ScAuO2 (space group P63/mmc, No. 194), +1.5% biaxial strain in the (0001) plane / PBEsol / hole effective mass (harmonic mean over directions): 0.655 mₑ / elastic strain energy: 3.722 meV atom⁻¹ / mean in-plane stress (negative in compression): 3.034 GPa
TiPbBa2O6 (space group Pmm2, No. 25), -1.2% uniaxial strain along [100] / r²SCAN (remark: doubtful) / hole effective mass (harmonic mean over directions): 2.210 mₑ
TiZrSnS6, 2D slab / r²SCAN / hole effective mass (harmonic mean over directions): 0.301 mₑ
sodium lanthanum titanate (space group Amm2, No. 38), +1.2% biaxial strain in the (010) plane / PBE (remark: doubtful) / hole effective mass (harmonic mean over directions): 1.212 mₑ
Mg3SSe2 (space group Imm2) / SCAN (remark: doubtful) / hole effective mass (harmonic mean over directions): 1.054 mₑ
cubic calcium titanate / revPBE (remark: doubtful) / hole effective mass (harmonic mean over directions): 1.214 mₑ
ordered ScIn0.5Ga0.5Se3 (space group R3, No. 146) / r²SCAN / hole effective mass (harmonic mean over directions): 1.271 mₑ
NbPb2ScO6 (space group Amm2, No. 38) / LAK / hole effective mass (harmonic mean over directions): 0.694 mₑ